{"formula": "BaTh(PO4)2", "sg": "C2/c", "xc": "r2SCAN", "hole mass (along b) [m_e]": 4.1, "hole mass (at 3° from c) [m_e]": 5.2, "hole mass (at 3° from the normal to the bc plane) [m_e]": 28}
{"formula": "Zr3TiCo3", "sg": "C2/m", "xc": "r2SCAN", "electrons per atom (filled shells, Zr 4d)": 3.1, "band centre from the Fermi level (filled shells, Zr 4d) [eV]": -2.09, "electrons per atom (filled shells, Ti 3d)": 2.9, "band centre from the Fermi level (filled shells, Ti 3d) [eV]": -1.94, "electrons per atom (filled shells, Co 3d)": 7.9, "band centre from the Fermi level (filled shells, Co 3d) [eV]": -2.04}
{"formula": "MnPd2As", "sg": "Fm-3m", "xc": "r²SCAN with spin–orbit coupling", "orbital moments (spins along a, Mn) [μB]": 0.008}
{"formula": "TlSrMnI5", "sg": "C2/c", "xc": "r²SCAN+U+rVV10", "energy above hull [meV/atom]": 77, "density [g/cm³]": 4.60, "formation energy with spin-orbit coupling [eV/atom]": -1.123}
{"formula": "Sc2CuZn", "sg": "P4/mmm", "xc": "r2SCAN", "interband ε2 (0.5 eV)": 43, "interband ε2 (0.75 eV)": 14, "interband ε2 (1 eV)": 8.7, "interband ε2 (1.25 eV)": 10, "interband ε2 (1.5 eV)": 11, "interband ε2 (2 eV)": 10}
{"formula": "BaBiVO5", "sg": "P-1", "xc": "r2SCAN", "electron mass (at 17° from [111]) [m_e]": 2.8, "electron mass (at 19° from b) [m_e]": 2.9, "electron mass (at 18° from [1−1−1]) [m_e]": 7.3}
{"formula": "Zr4C2SbTe", "sg": "P-6m2", "xc": "r2SCAN", "band centre from the Fermi level (filled shells, Sb 5p) [eV]": -3.09, "electrons per atom (filled shells, Te 5s)": 1.7, "band centre from the Fermi level (filled shells, Te 5s) [eV]": -12.40, "electrons per atom (filled shells, Te 5p)": 4.4, "band centre from the Fermi level (filled shells, Te 5p) [eV]": -4.07}
{"formula": "Hf3NiSi3", "sg": "C2/m", "xc": "r2SCAN", "nearest neighbours (Ni–Si) [Å]": 2.25, "nearest neighbours (Si–Si) [Å]": 2.40, "nearest neighbours (Hf–Si) [Å]": 2.67}
{"formula": "Y2IrPdC", "sg": "P4/mmm", "xc": "r2SCAN", "mean Bader basin volume (Y) [Å³]": 15.0, "mean Bader basin volume (Ir) [Å³]": 24.5, "mean Bader basin volume (Pd) [Å³]": 28.4, "mean Bader basin volume (C) [Å³]": 11.6}
{"formula": "Cr2CoIr8", "sg": "C2/m", "xc": "r2SCAN", "states at the Fermi level per eV per atom of its element (Cr 3d)": 0.71, "states at the Fermi level per eV per atom of its element (Co 3d)": 0.72, "states at the Fermi level per eV per atom of its element (Ir 5d)": 0.65}
{"formula": "NiRuIr2", "sg": "P4/mmm", "xc": "r2SCAN", "quadrupole coupling size (Ru) [MHz]": 15.7, "highest NQR line (Ru) [MHz]": 4.70}
{"formula": "Y2Ir5GaB2", "sg": "P4/mbm", "xc": "r2SCAN", "mean Bader basin volume (Y) [Å³]": 12.3, "mean Bader basin volume (Ir) [Å³]": 18.6, "mean Bader basin volume (Ga) [Å³]": 11.9, "mean Bader basin volume (B) [Å³]": 7.0}
{"formula": "Y4AsP3", "sg": "Cmmm", "xc": "r2SCAN", "reflectance (450 nm) [%]": 34, "reflectance (550 nm) [%]": 35, "reflectance (633 nm) [%]": 37, "reflectance (650 nm) [%]": 37}
{"formula": "Y3AuAl3Ge2", "sg": "P-62m", "xc": "r2SCAN", "states at the Fermi level [per eV per atom]": 0.47}
{"formula": "C2H6OS", "sg": "P21/c", "xc": "r²SCAN+rVV10", "field gradient Vzz (O) [×10²¹ V/m²]": 16.5, "field gradient's asymmetry (O)": 0.25, "quadrupole coupling size (O) [MHz]": 10.2, "highest NQR line (O) [MHz]": 3.02, "field gradient Vzz (S) [×10²¹ V/m²]": -19.6, "field gradient's asymmetry (S)": 0.30}
{"formula": "C5H9N3", "sg": "P212121", "xc": "r²SCAN with spin–orbit coupling", "valence spin splitting [meV]": 0.00, "conduction spin splitting [meV]": 0.00}
{"formula": "MgSn2Sb2", "sg": "Cmc21", "xc": "HSE06", "calculated band gap with spin-orbit coupling [eV]": 0.00}
{"formula": "SrIrPd2Ga4", "sg": "R-3m", "xc": "r2SCAN", "absorption of a small sphere in water (400 to 700 nm) [μm²/μm³]": 22, "absorption of a small sphere in water (700 to 1350 nm) [μm²/μm³]": 6.1}
{"formula": "In3TaO7", "sg": "P-1", "xc": "GW (G0W0@r²SCAN)", "calculated least direct gap [eV]": 3.31, "quasiparticle weight at valence top": 0.75, "quasiparticle weight at conduction bottom": 0.82, "calculated band gap with spin-orbit coupling [eV]": 3.24, "calculated least direct gap with spin-orbit coupling [eV]": 3.30}
{"formula": "Zr2AuIn", "sg": "I4/mmm", "xc": "r2SCAN", "interband ε2 (3 eV)": 13, "interband ε2 (5 eV)": 10}
{"formula": "CsRe3O6F10", "sg": "P-1", "xc": "r2SCAN", "energy above hull [meV/atom]": 0.0, "cohesive energy [eV/atom]": 4.75, "density [g/cm³]": 4.83, "formation energy with spin-orbit coupling [eV/atom]": -2.280}
{"formula": "SiOCl2", "sg": "P-1", "xc": "r²SCAN+rVV10", "distance to the next valence band [eV]": 0.01}
{"formula": "Ga4TiO8", "sg": "C2/m", "xc": "r2SCAN", "electron mass (along b) [m_e]": 0.88, "electron mass (at 9° from c) [m_e]": 3.3, "electron mass (at 9° from the normal to the bc plane) [m_e]": 11}
{"formula": "La2Ni4IrSb3", "sg": "P-4m2", "xc": "r2SCAN", "states at the Fermi level [per eV per atom]": 0.76}